We ran ωB97M-V//r2SCAN+rVV10 on the etch reaction MgCl2(s) + 2 Hacac(g) → Mg(acac)2(g) + 2 HCl(g) of bulk MgCl2 [R-3m] (remark: only r2SCAN+rVV10 has a lab check's verdict) and found that its overall reaction energy, normalized per atom removed is 1.48 eV. When the reaction Hf* + 4 F* + 2 CH3COOH(g) → Hf vacancy + HfF2(CH3COO)2(g) + 2 HF(g) at a top Hf atom (originally bonded to already come out onto the surface, 6.3 Å from its site, and has 6 F) on fluorinated monoclinic HfO$_2$($\bar{1}$11) surface at a F coverage of 18.3 nm⁻² (reconstructed surface, 1.31 nm² cell) is calculated with ωB97M-V//r2SCAN+rVV10 (remark: r2SCAN+rVV10 missed its lab check on which materials etch; the surface has many rebuilt forms, and lower ones may exist; the surface is metastable, as it has a lower form), the overall reaction energy, normalized per atom removed is 2.95 eV.